Computed values

| Compound | Symmetry | Case | Theory | Remark | Highest-frequency Γ mode without LO–TO splitting [cm-1] |
|---|---|---|---|---|---|
| ZnSiF6 | R-3 | - | DFT (PBEsol) | without LO-TO splitting | 687 |
| MgCdSn2P2As2 | P1 | +3% uniaxial strain along [100], other dimensions held | r2SCAN meta-GGA | without LO-TO splitting | 335 |
| sodium tetrafluoroaurate(III) | No. 140 | - | DFT-LDA | without LO-TO splitting | 585 |
| intermetallic Ti2PtAl3 | No. 166 | - | r2SCAN meta-GGA | without LO-TO splitting | 545 |